{"formula": "Si(100)-(2×1), with one H on each dimer atom, then modified (H replaced by Cl: 5.1 per nm²)", "case": "recoil ejection of SiCl from the surface, kick along the outward normal to the group SiCl as a whole, which has 3 Si-Si bonds to the surface and whose Si lies 1.93 Å below the highest atom, 1.18 nm² cell at 0 K, one trajectory after a recoil of 9.554 eV", "xc": "r2SCAN molecular dynamics", "restoring force on SiCl at 121.74 fs [eV/Å]": 0.86, "restoring force on SiCl at 161.34 fs [eV/Å]": 0.35}